DFT results

monoclinic P21/c ZrO₂, film constrained in plane to the (011) net of the polar phase, biaxially strained by -1%, in its own energetically favored orientation by r2SCAN+rVV10 => average bond length lav of Zr 2.145 Å